ordered Sc0.5In0.25Al0.25N in P2/m (+1.8% shear strain between [100] and [010]) was studied in GGA-PBEsol, where its ⟨d_NN⟩ equals 2.172 Å, its distance from aluminum to the closest atom in its first coordination shell equals 2.130 Å and its maximum first-shell bond length around aluminum equals 2.194 Å.
Al2GaN3 in Cm (+3% uniaxial strain along [100], other dimensions held) was studied in GGA-PBE, where its ⟨d_NN⟩ equals 1.928 Å, its distance from aluminum to the closest atom in its first coordination shell equals 1.912 Å and its maximum first-shell bond length around aluminum equals 1.956 Å.
CoFe3Ni2 in C2/m (+3% biaxial strain in the (001) plane, other dimensions held) was studied in GGA-PBE, where its ⟨d_NN⟩ equals 2.508 Å, its distance from nickel to the closest atom in its first coordination shell equals 2.507 Å and its maximum first-shell bond length around nickel equals 2.608 Å.
Within GGA-PBE, AgAu2CuNa12O8 in Amm2 (-3% biaxial strain in the (001) plane, other dimensions held) is found to have a ⟨d_NN⟩ of 2.108 Å, a distance from oxygen to the closest atom in its first coordination shell of 1.799 Å and a maximum first-shell bond length around oxygen of 2.433 Å.